Computed values

We ran PBEsol on r2SCAN geometries on Sn impurity in NiSi (nickel monosilicide) in Pnma (Δμi ≤ 0 and vacancy E_f ≥ 0 as the only bounds on the rich limits, no limits from other compounds) (remark: not checked against measurements) and found that its equilibrium interstitial diffusion activation energy Q in the Ni-rich limit, measured from its lowest-energy site is 5.60 eV and its equilibrium interstitial diffusion activation energy Q in the Si-rich limit, measured from its lowest-energy site is 4.42 eV.
When dissolved Si in Ti2N in P42/mnm (rich limits set by the pure elements or spontaneous vacancies, ignoring other compounds) is calculated with DFT-r2SCAN (remark: not checked against measurements; a lower, disordered structure isn't counted; this route is in doubt), the equilibrium interstitial diffusion activation energy Q in the Ti-rich limit, measured from its lowest-energy site is 2.30 eV and the equilibrium interstitial diffusion activation energy Q in the N-rich limit, measured from its lowest-energy site is 2.21 eV.
We ran RPBE on r2SCAN geometries on W impurity in MoSi2 (molybdenum disilicide) in I4/mmm (Δμi ≤ 0 and vacancy E_f ≥ 0 as the only bounds on the rich limits, no limits from other compounds) (remark: not checked against measurements; may not be converged with the cell's size; this route is in doubt) and found that its equilibrium interstitial diffusion activation energy Q in the Mo-rich limit, measured from its lowest-energy site is 8.39 eV and its equilibrium interstitial diffusion activation energy Q in the Si-rich limit, measured from its lowest-energy site is 9.77 eV.
When Li impurity in TaSi2 (tantalum disilicide) in P6222 (Δμi ≤ 0 and vacancy E_f ≥ 0 as the only bounds on the rich limits, no limits from other compounds) is calculated with RPBE on r2SCAN geometries (remark: not checked against measurements), the equilibrium interstitial diffusion activation energy Q in the Ta-rich limit, measured from its lowest-energy site is 3.81 eV and the equilibrium interstitial diffusion activation energy Q in the Si-rich limit, measured from its lowest-energy site is 3.21 eV.
We ran RPBE on r2SCAN geometries on Au impurity in CoSi2 (cobalt disilicide) in Fm-3m (Δμi ≤ 0 and vacancy E_f ≥ 0 as the only bounds on the rich limits, no limits from other compounds) (remark: not checked against measurements; a lower, disordered structure isn't counted; this route is in doubt) and found that its equilibrium interstitial diffusion activation energy Q in the Co-rich limit, measured from its lowest-energy site is 2.81 eV and its equilibrium interstitial diffusion activation energy Q in the Si-rich limit, measured from its lowest-energy site is 3.63 eV.
When Ru impurity in IrO2 (iridium oxide) in P42/mnm (Δμi ≤ 0 and vacancy E_f ≥ 0 as the only bounds on the rich limits, no limits from other compounds) is calculated with optB86b-vdW on r2SCAN geometries (remark: not checked against measurements), the equilibrium interstitial diffusion activation energy Q in the Ir-rich limit, measured from its lowest-energy site is 5.68 eV and the equilibrium interstitial diffusion activation energy Q in the O-rich limit, measured from its lowest-energy site is 8.52 eV.
We ran optB86b-vdW on r2SCAN geometries on dissolved Si in NbN in P-6m2 (rich limits set by the pure elements or spontaneous vacancies, ignoring other compounds) (remark: not checked against measurements) and found that its equilibrium interstitial diffusion activation energy Q in the Nb-rich limit, measured from its lowest-energy site is 6.98 eV and its equilibrium interstitial diffusion activation energy Q in the N-rich limit, measured from its lowest-energy site is 8.63 eV.
We ran optB86b-vdW on r2SCAN geometries on Pd impurity in TiSi2 (titanium disilicide) in Fddd (Δμi ≤ 0 and vacancy E_f ≥ 0 as the only bounds on the rich limits, no limits from other compounds) (remark: not checked against measurements) and found that its equilibrium interstitial diffusion activation energy Q in the Ti-rich limit, measured from its lowest-energy site is 2.64 eV and its equilibrium interstitial diffusion activation energy Q in the Si-rich limit, measured from its lowest-energy site is 3.01 eV.
When dissolved Ag in WN in Pm-3m (rich limits set by the pure elements or spontaneous vacancies, ignoring other compounds) is calculated with PBEsol on r2SCAN geometries (remark: not checked against measurements), the equilibrium interstitial diffusion activation energy Q in the W-rich limit, measured from its lowest-energy site is 4.49 eV and the equilibrium interstitial diffusion activation energy Q in the N-rich limit, measured from its lowest-energy site is 5.16 eV.